- cubic O3Y2, complex formed by Hf on the Y site and Ge on the Y site, charge -2, on the Y site with 6 O at 2.28 Å and the Y site with 6 O at 2.25 to 2.33 Å, atom: Ge with 2 O at 2.00 to 2.04 Å, part of the defect: HSE06 ΔSCF on r2SCAN geometries (remark: such values missed their lab check) ΔEB(Ge 2p) relative to Ge_Y (q = +1) -4.01 eV
- Ge-I, complex formed by Li at an interstitial site and substitutional B, at the measured lattice, charge 0, atom: Ge with 1 B at 2.19 Å, 3 Ge at 2.47 to 2.54 Å and 1 Li at 2.64 Å, 2.2 Å from the defect: PBEsol ΔSCF on r2SCAN geometries (remark: such values missed their lab check; one k-point can split like atoms by about 0.3 eV) ΔBE(Ge 2p) vs. defect-free bulk 0.04 eV
- SiO2 on relaxed Si0.5Ge0.5(001), Ge atom (bonded to 2 Si at 2.45 to 2.46 Å and 1 Ge at 2.53 Å; 0.0 Å from the defect's centre; 0.7 Å into the Si0.5Ge0.5 from the interface) at a Ge dangling bond (backed by two Si and one Ge) (charge -1; 0.7 Å into the Si0.5Ge0.5 from the interface) in a stack: HSE06 ΔSCF (remark: atoms' shifts narrowly missed their lab check; one small model of the interface; the alloy is an ordered stand-in) ΔBE(Ge 2p) vs. the interior average of defect-free Si0.5Ge0.5 -1.19 eV
- Si0.5Ge0.5 biaxially strained to match the underlying Si(001) substrate, Ge atom (bonded to 4 Si at 2.40 to 2.60 Å; 3.6 Å from the defect's centre; 0.9 Å into the Si0.5Ge0.5 from the interface) at a Si vacancy (charge -2; 3.5 Å into the Si0.5Ge0.5 from the interface) in a stack: HSE06 ΔSCF (remark: atoms' shifts narrowly missed their lab check; one small model of the interface) ΔBE(Ge 2p) vs. the interior average of defect-free Si0.5Ge0.5 -0.83 eV
- alpha-quartz GeO2, Ti on the Ge site, charge 0, atom: Ge with 4 O at 1.74 to 1.76 Å, 3.2 Å from the defect: HSE06 ΔSCF on r2SCAN geometries (remark: such values missed their lab check) ΔBE(Ge 2p) vs. defect-free bulk -0.14 eV
- Al2O3/Ge(001) interface, Ge atom (bonded to 1 O at 1.86 Å, 1 F at 2.02 Å and 3 Ge at 2.49 to 2.69 Å; bonded to the added F; 0.2 Å into the Ge from the interface) at a Ge dangling bond (backed by three Ge) with added F (charge 0; 0.1 Å into the amorphous Al2O3 from the interface) in a stack: HSE06 ΔSCF (remark: atoms' shifts narrowly missed their lab check; one small model of the interface; includes a wider rearrangement of the stack) EB(Ge 2p, with defect) − EB(Ge 2p, same atom without defect) 1.21 eV
- beta-N4Si3 (#176), complex formed by Hf on the Si site and Ge on the Si site, charge -2, atom: Ge with 3 N at 1.93 to 2.06 Å, part of the defect: r2SCAN ΔSCF (remark: such values missed their lab check) ΔEB(Ge 2p) relative to Ge_Si (q = 0) -2.46 eV, initial-state Ge 2p binding-energy shift with respect to the Ge_Si defect with charge 0 -2.31 eV, final-state contribution to the Ge 2p core-level shift relative to Ge on the Si site in charge state 0 -0.15 eV
- GeO2/Ge(001) interface, Ge atom (bonded to 4 O at 1.71 to 1.91 Å; 3.2 Å from the defect's centre; 3.2 Å into the amorphous GeO2 from the interface) at an O vacancy (charge 0; 4.9 Å into the amorphous GeO2 from the interface) in a stack: r2SCAN ΔSCF on HSE06 geometries (remark: atoms' shifts narrowly missed their lab check; one small model of the interface; atoms move off their sites; without the defect, a final state kept from drawing electrons into an empty level; a final state kept from drawing electrons into an empty level; not converged with the cell's size) EB(Ge 2p, with defect) − EB(Ge 2p, same atom without defect) -0.04 eV
- monoclinic ZrO2 (P21/c), Ge on Zr's site next to N on O's site, charge +1, on the O site with 3 Zr at 2.05 to 2.16 Å, atom: Ge with 4 O at 1.79 to 1.98 Å and 1 N at 1.88 Å, part of the defect: HSE06 ΔSCF on r2SCAN geometries (remark: such values missed their lab check) ΔEB(Ge 2p) relative to Ge_Zr (q = 0) -0.07 eV
- wurtzite AlN (P63mc), Ge on Al's site next to S on N's site, charge 0, atom: Ge with 3 N at 2.00 Å, 2 Al at 2.47 to 2.48 Å and 1 S at 2.49 Å, part of the defect: HSE06 ΔSCF on r2SCAN geometries (remark: such values missed their lab check) ΔEB(Ge 2p) relative to Ge_Al (q = +1) -2.15 eV
- HfO2/SiO2 on strained Si0.75Ge0.25(001) lattice-matched in plane to Si, Ge atom (bonded to 3 Si at 2.38 to 2.48 Å; 2.2 Å from the defect's centre; 3.2 Å into the Si0.75Ge0.25 from the Si0.75Ge0.25/SiO2 interface at the channel's upper face) at a Si vacancy (charge -1; spin moment 1 μB; 1.7 Å into the Si0.75Ge0.25 from the Si0.75Ge0.25/SiO2 interface at the channel's upper face) in a stack: HSE06 ΔSCF (remark: atoms' shifts narrowly missed their lab check; one small model of the interface; the alloy is an ordered stand-in; the mean of any spin-split line; atoms move off their sites) EB(Ge 2p, with defect) − EB(Ge 2p, same atom without defect) -1.02 eV
- SiO2 on fully relaxed (001) Si0.25Ge0.75, Ge atom (bonded to 2 Si at 2.45 to 2.46 Å and 1 Ge at 2.54 Å; 0.0 Å from the defect's centre; 0.7 Å into the Si0.25Ge0.75 from the interface) at a Ge dangling bond (backed by two Si and one Ge) (charge -1; 0.7 Å into the Si0.25Ge0.75 from the interface) in a stack: r2SCAN ΔSCF on HSE06 geometries (remark: atoms' shifts narrowly missed their lab check; one small model of the interface; the alloy is an ordered stand-in) EB(Ge 2p, with defect) − EB(Ge 2p, same atom without defect) -1.40 eV
- SiO2 on Si0.75Ge0.25(001) biaxially strained to the Si lattice constant, Ge atom (bonded to 4 Si at 2.39 to 2.53 Å; 2.3 Å from the defect's centre; 0.5 Å into the Si0.75Ge0.25 from the interface) at a Ge vacancy (charge 0; 2.1 Å into the Si0.75Ge0.25 from the interface) in a stack: r2SCAN ΔSCF on HSE06 geometries (remark: atoms' shifts narrowly missed their lab check; one small model of the interface; the alloy is an ordered stand-in) EB(Ge 2p, with defect) − EB(Ge 2p, same atom without defect) -0.21 eV